DFT results

cubic Mn12Fe17 (I-43m) by DFT-r2SCAN → shear modulus G 62 GPa, elastic modulus 157 GPa
(201)-oriented orthorhombic La3SnSi surface (Cmmm) by DFT-r2SCAN → workfunction 2.9 eV